bare W(100), recoil ejection of W from the surface, kick 25° from the outward normal at a random open azimuth to the W atom, which has 9 W-W bonds to the surface and is outermost, 0.80 nm² cell at 0 K, one trajectory after a recoil of 13.4 eV
functional: r2SCAN molecular dynamics
displacement of W along the outward surface normal after 153.09 fs: 3.51 angstrom
displacement of W along the outward surface normal after 194.86 fs: 4.00 angstrom
displacement of W along the outward surface normal after 251.62 fs: 4.52 angstrom
displacement of W along the outward surface normal after 319.02 fs: 5.01 angstrom